TiAl (titanium aluminide) (P2/m) / SCAN / electronic DOS in a window of about ±0.2 eV centered on the Fermi energy: 0.654 states/eV per atom
VNbCB (R3m), on the lattice of VNbCN / PW91 / electronic DOS in a window of about ±0.2 eV centered on the Fermi energy: 0.436 states/eV per atom / average band velocity magnitude at EF: 3.943 10⁵ m/s
alpha-tin, at 6 GPa / LDA / electronic DOS in a window of about ±0.2 eV centered on the Fermi energy: 0.018 states/eV per atom
rutile-type iridium oxide, +2.4% biaxial strain in the (001) plane, other dimensions held / PBE / electronic DOS in a window of about ±0.2 eV centered on the Fermi energy: 0.543 states/eV per atom / strain energy Es: 20.84 meV atom⁻¹ / average of the two in-plane principal stresses (tension taken as positive): 11.96 GPa
purple plague (AuAl2) (Fm-3m), at 2.5 GPa / RPBE / electronic DOS in a window of about ±0.2 eV centered on the Fermi energy: 0.300 states/eV per atom / average band velocity magnitude at EF: 10.91 10⁵ m/s / Drude ħω_p (rms average over x, y and z): 7.650 eV / product of resistivity and electron mean free path, averaged over directions: 10.02 10⁻¹⁶ Ω m²
D022 niobium trialuminide / LDA / electronic DOS in a window of about ±0.2 eV centered on the Fermi energy: 0.131 states/eV per atom
CsCl-type ruthenium monosilicide, +1.5% uniaxial strain along [110], other dimensions held / PBEsol (remark: doubtful) / electronic DOS in a window of about ±0.2 eV centered on the Fermi energy: 0.129 states/eV per atom
W3Si (Pm-3n), on the lattice of Cr3Si / r2SCAN / electronic DOS in a window of about ±0.2 eV centered on the Fermi energy: 0.293 states/eV per atom